Calculated properties

Task: estimate the DFT (LDA) result for HfRh5 [Cmmm, no. 65] (pressure: 8 GPa).
Answer: density of states within about 0.2 eV of the Fermi level 1.110 states/eV per atom